Simulation summary

Q: What does r2SCAN+rVV10//rev-vdW-DF2 give for surface-mediated loss of the CH3NC(CH3)NCH2 ligand, Ir(CH3NC(CH3)NCH2)* → Ir* + CH3NC(CH3)NCH2*, on Al/Ir-terminated IrAl(110) (remark: the same calculation in rev-vdW-DF2 missed its lab check; the barrier may be too low, as DFT didn't follow the whole path)?
A: The activation barrier from the adsorbed reactant is 0.98 eV.

Q: What does rev-vdW-DF2 give for SiF3CH3* → CH3* + SiF3* over the Si-terminated (011) facet of RhSi (MnP-type structure, b < a < c) (remark: this method missed its lab check)?
A: The activation barrier from the adsorbed reactant is 1.55 eV and the energy of the transition state relative to the gas-phase reactant is 1.23 eV.

Q: What does rev-vdW-DF2 give for the surface reaction SiHF(a) → SiH(a) + F(a) on the Si termination of hexagonal MoSi2(10-11) (remark: this method missed its lab check)?
A: The activation barrier from the adsorbed reactant is 0.34 eV.

Task: estimate the rev-vdW-DF2 result for the reaction Ru(cymene)* → Ru(cyclo[C(CH(CH2)(CH3))CHCHC(CH3)CHCH])* + H* on Ru(10-15) (cymene: p-cymene) (remark: this method missed its lab check).
Answer: activation barrier from the adsorbed reactant 0.41 eV

Task: estimate the r2SCAN+rVV10//rev-vdW-DF2 result for the reaction Hf(NH)Cl3* → HfCl3* + NH* on Hf/N-terminated HfN(100) (remark: the same calculation in rev-vdW-DF2 missed its lab check; only an estimate, as no saddle converged).
Answer: activation barrier from the adsorbed reactant 2.56 eV

Q: What does optB88-vdW//rev-vdW-DF2 give for the dissociation of adsorbed MoNI2 into adsorbed MoNI and I on Mo/N-terminated β-Mo2N(001) (remark: the same calculation in rev-vdW-DF2 missed its lab check; the saddle has no imaginary mode on a rigid slab)?
A: The activation barrier from the adsorbed reactant is 0.01 eV.

Q: What does optB88-vdW//rev-vdW-DF2 give for the fragmentation of adsorbed SiI2N(CH3)2 into N(CH3)2 and SiI2 adspecies on Si-terminated t-WSi2(112) (remark: the same calculation in rev-vdW-DF2 missed its lab check)?
A: The activation barrier from the adsorbed reactant is 0.12 eV.

Q: What does RPBE//rev-vdW-DF2 give for the reaction HCHO* → CH2* + O* on N/Ti-terminated TiN(100) (remark: the barrier may be too low, as DFT didn't follow the whole path)?
A: The activation barrier from the adsorbed reactant is 0.89 eV and the energy of the transition state relative to the gas-phase reactant is 0.20 eV.

Q: What does optB88-vdW//rev-vdW-DF2 give for MoHBr3* → MoBr3* + H* on Mo(110) (remark: the same calculation in rev-vdW-DF2 missed its lab check; the path may rise further; only an estimate, as no saddle converged; a reactant or product has no intact minimum; further bonds break past the saddle)?
A: The activation barrier from the adsorbed reactant is 0.16 eV.

Task: estimate the rev-vdW-DF2 result for splitting of Rh(C2H4)(CO)2* into co-products Rh(CO)2* and C2H4* on the (111) face of rhodium (remark: this method missed its lab check; DFT didn't follow the whole path).
Answer: activation barrier from the adsorbed reactant 0.71 eV

Q: What does optB88-vdW//rev-vdW-DF2 give for the HfSi(210) surface reaction CH3Cl* → CH3* + Cl* (Si-terminated slab, cell edges b < c < a) (remark: the same calculation in rev-vdW-DF2 missed its lab check)?
A: The activation barrier from the adsorbed reactant is 0.65 eV and the energy of the transition state relative to the gas-phase reactant is -0.18 eV.

Q: What does optB88-vdW//rev-vdW-DF2 give for the elementary step CoCl* → Co* + Cl* on Co/Si-terminated CoSi(100) (remark: the same calculation in rev-vdW-DF2 missed its lab check)?
A: The activation barrier from the adsorbed reactant is 0.79 eV.

Q: What does r2SCAN+rVV10//rev-vdW-DF2 give for Al–I bond cleavage in Al(N(CH3)2)I2* yielding Al(N(CH3)2)I* and I* on the Al/Sc termination of Al3Sc(111) (remark: the same calculation in rev-vdW-DF2 missed its lab check)?
A: The activation barrier from the adsorbed reactant is 0.15 eV and the energy of the transition state relative to the gas-phase reactant is -2.26 eV.

Q: What does rev-vdW-DF2 give for the reaction AlH2I* → AlH2* + I* on Al/Rh-terminated RhAl(110) (remark: this method missed its lab check; a bond is so stretched that an adsorbate may be little more than its pieces; the barrier may be far too high, as the path may not begin at the reactant's lowest pose; the saddle is mainly another motion than the bond's breaking)?
A: The activation barrier from the adsorbed reactant is 0.61 eV.

Task: estimate the optB88-vdW//rev-vdW-DF2 result for splitting of CH3C(O)2CHC(CH3)O* into co-products CH3C(CH)O* and CH3C(O)O* on the (111) face of iridium (remark: the same calculation in rev-vdW-DF2 missed its lab check).
Answer: activation barrier from the adsorbed reactant 0.15 eV

Task: estimate the rev-vdW-DF2 result for Ni(CO)2(a) → Ni(CO)(a) + CO(a), NiAl(110), Al/Ni termination (remark: this method missed its lab check).
Answer: activation barrier from the adsorbed reactant 0.53 eV

Task: estimate the r2SCAN+rVV10//rev-vdW-DF2 result for HCOO* → HCO* + O* on W(110) (remark: the same calculation in rev-vdW-DF2 missed its lab check; the saddle has no imaginary mode on a rigid slab; the saddle is mainly another motion than the bond's breaking).
Answer: activation barrier from the adsorbed reactant 0.24 eV

Task: estimate the rev-vdW-DF2 result for the splitting of Ta((CH3)3CNH2)(NH) into Ta(NH) and (CH3)3CNH2 (all species adsorbed) on nitrogen-terminated epsilon-TaN(10-11) (remark: this method missed its lab check; the barrier may be far too high, as the path may not begin at the reactant's lowest pose).
Answer: activation barrier from the adsorbed reactant 1.40 eV

Task: estimate the optB88-vdW//rev-vdW-DF2 result for the reaction CH2C(N)NH2* → CH2C(N)NH* + H* on Ni/Si-terminated NiSi(111) (remark: the same calculation in rev-vdW-DF2 missed its lab check; the surface itself rearranges).
Answer: activation barrier from the adsorbed reactant 1.17 eV

Q: What does rev-vdW-DF2 give for the reaction CN* → C* + N* on Al-terminated Al3Ti(110) (remark: this method missed its lab check)?
A: The activation barrier from the adsorbed reactant is 1.00 eV.

Q: What does RPBE//rev-vdW-DF2 give for the surface reaction SiFCH3_ads → CH3_ads + SiF_ads on NiSi2(111), Si termination?
A: The activation barrier from the adsorbed reactant is 1.32 eV.

Q: What does rev-vdW-DF2 give for CH3NH2* → CH2NH2* + H* on Co(0001) (remark: this method missed its lab check)?
A: The activation barrier from the adsorbed reactant is 0.93 eV and the energy of the transition state relative to the gas-phase reactant is -0.14 eV.

Task: estimate the rev-vdW-DF2 result for dissociation of adsorbed SiHCH3 into SiCH3* and H* on Si-terminated C54 TiSi2(111) (remark: this method missed its lab check).
Answer: activation barrier from the adsorbed reactant 0.36 eV

Q: What does rev-vdW-DF2 give for the TiSi(210) surface reaction C2H5* → C2H4* + H* (Si-terminated slab, cell edges b < c < a) (remark: this method missed its lab check)?
A: The activation barrier from the adsorbed reactant is 0.63 eV.